Simulation summary

Zr3Ti3CoSe2 (P-62m), Cl substituting for Se, 16.7% Cl by r²SCAN → near-Fermi-level density of states (DOS, window half-width ≈ 0.4 eV) 0.734 states/eV per atom
Cu5Pt7 (Pmm2), neutral H_{i} defect, cell size N_atoms = 36 by r²SCAN+SOC → near-Fermi-level density of states (DOS, window half-width ≈ 0.4 eV) 0.668 states/eV per atom